Task: estimate the SevenNet-l3i5 (machine-learned potential) result for Cs3KRb2O6 (Imm2) (+2.4% biaxial strain in the (001) plane, other dimensions held).
Answer: E(ε) − E(0) 4.244 meV atom⁻¹ and mean in-plane normal stress in the tension-positive convention 1.060 GPa